Formula & Case & Theory & Remark & Bond dissociation energy at 0 K [eV] \\
\hline
unimolecular decomposition of WOCl$_{4}$(AsH$_{3}$)(g) to WCl$_{4}$(AsH$_{3}$)(g) and O(g) & - & B2GP-PLYP-D3(BJ)//ωB97X-D3(BJ) & not checked against measurements & 6.11 \\
the gas-phase dissociation ScOBr → ScBr + O & - & B2GP-PLYP-D3(BJ)//ωB97X-D3(BJ) & not checked against measurements; a ground state's spin is unsure & 7.25 \\
gas-phase dissociation GeHMe → GeH + CH3 & - & r²SCAN-D4//ωB97X-D3(BJ) & not checked against measurements & 2.51 \\
the gas-phase dissociation IrO2Br2 → IrOBr2 + O & - & r²SCAN-D4//ωB97X-D3(BJ) & not checked against measurements & 3.73 \\
gas-phase dissociation CrO2H(OiPr) → Cr(O)H(OiPr) + O & - & ωB97M-V//ωB97X-D3(BJ) & not checked against measurements; the double hybrid and the other functionals disagree & 4.30 \\
gas-phase dissociation GaH2(OtBu) → GaH(OtBu) + H & - & r²SCAN-D4//ωB97X-D3(BJ) & not checked against measurements & 3.20 \\
unimolecular decomposition of PO$_{2}$I(g) to POI(g) and O(g) & - & CCSD(T)//ωB97X-D3(BJ) & not checked against measurements & 4.99 \\
unimolecular decomposition of SiCl$_{2}$(C$_{2}$H$_{4}$)(g) to SiCl(C$_{2}$H$_{4}$)(g) and Cl(g) & - & CCSD(T)//ωB97X-D3(BJ) & not checked against measurements & 4.59 \\
gas-phase dissociation Mn(MeCp) → Mn + MeCp & - & CCSD(T)//ωB97X-D3(BJ) & not checked against measurements & 2.46 \\
the gas-phase dissociation Al(CF3)2 → Al(CF3) + CF3 & - & PBE0-D3(BJ)//ωB97X-D3(BJ) & not checked against measurements & 1.64 \\
gas-phase dissociation SnH2(NMe3) → SnH2 + NMe3 & - & CCSD(T)//ωB97X-D3(BJ) & not checked against measurements & 1.09 \\
gas-phase dissociation dmbd → CH3C(CH2)C(CH2)2 + H & parent molecule: 2,3-dimethyl-1,3-butadiene & r²SCAN-D4//ωB97X-D3(BJ) & not checked against measurements & 3.60 \\
gas-phase dissociation FeCp(SiH3)(CO)2 → FeCp(CO)2 + SiH3 & - & ωB97M-V//ωB97X-D3(BJ) & not checked against measurements; the double hybrid and the other functionals disagree & 2.50 \\
gas-phase dissociation BF3(SMe2) → BF2(SMe2) + F & - & r²SCAN-D4//ωB97X-D3(BJ) & not checked against measurements & 7.00 \\
gas-phase dissociation Ge(OMe)3 → Ge(OMe)2 + OCH3 & - & CCSD(T)//ωB97X-D3(BJ) & not checked against measurements & 1.55 \\
gas-phase dissociation Ta(NtBu)(NEtMe)3 → Ta(NtBu)(NEtMe)2 + NEtMe & - & r²SCAN-D4//ωB97X-D3(BJ) & not checked against measurements & 3.75 \\
unimolecular decomposition of MoF$_{5}$(NCO)(g) to MoF$_{4}$(NCO)(g) and F(g) & - & B2GP-PLYP-D3(BJ)//ωB97X-D3(BJ) & not checked against measurements & 3.69 \\
Te(SiH$_{3}$)$_{2}$ → Te(SiH$_{3}$) + SiH$_{3}$ (gas phase) & - & B2GP-PLYP-D3(BJ)//ωB97X-D3(BJ) & not checked against measurements & 2.69 \\
SnH$_{2}$(CF$_{3}$) → SnH$_{2}$ + CF$_{3}$ (gas phase) & - & CCSD(T)//ωB97X-D3(BJ) & not checked against measurements & 1.65 \\
the gas-phase dissociation SiFBrI2 → SiBrI2 + F & - & B2GP-PLYP-D3(BJ)//ωB97X-D3(BJ) & not checked against measurements & 6.13 \\
the gas-phase dissociation GeMeCl → GeCl + CH3 & - & PBE0-D3(BJ)//ωB97X-D3(BJ) & not checked against measurements & 2.66 \\
gas-phase dissociation Si(NMe2)2 → Si(NMe2) + NMe2 & - & B2GP-PLYP-D3(BJ)//ωB97X-D3(BJ) & not checked against measurements & 3.52 \\
gas-phase dissociation SiCpF → SiF + Cp & - & ωB97M-V//ωB97X-D3(BJ) & not checked against measurements & 3.35 \\
the gas-phase dissociation BH2(iPr) → BH(iPr) + H & - & r²SCAN-D4//ωB97X-D3(BJ) & not checked against measurements & 4.23 \\
unimolecular decomposition of TeHCl(g) to TeH(g) and Cl(g) & - & r²SCAN-D4//ωB97X-D3(BJ) & not checked against measurements & 2.49 \\
the gas-phase dissociation Rh(CO)(NH3) → Rh(NH3) + CO & - & CCSD(T)//ωB97X-D3(BJ) & not checked against measurements; spin-contaminated & 2.74 \\
the gas-phase dissociation AsO(OH) → AsO + OH & - & CCSD(T)//ωB97X-D3(BJ) & not checked against measurements & 3.94 \\
unimolecular decomposition of CoHCl$_{2}$(g) to CoHCl(g) and Cl(g) & - & r²SCAN-D4//ωB97X-D3(BJ) & not checked against measurements & 3.28 \\
dissociation of gaseous Ni(N$_{2}$) into Ni and N$_{2}$ & - & CCSD(T)//ωB97X-D3(BJ) & not checked against measurements; some of this molecule's thresholds have a large triples correction & 0.93 \\
unimolecular decomposition of ZrCl$_{4}$(NH$_{3}$)(g) to ZrCl$_{3}$(NH$_{3}$)(g) and Cl(g) & - & r²SCAN-D4//ωB97X-D3(BJ) & not checked against measurements & 4.82 \\
gas-phase dissociation InCl2(OtBu) → InCl(OtBu) + Cl & - & PBE0-D3(BJ)//ωB97X-D3(BJ) & not checked against measurements & 3.64 \\
the gas-phase dissociation SiH(NH2)2 → SiH(NH2) + NH2 & - & ωB97M-V//ωB97X-D3(BJ) & not checked against measurements & 2.66 \\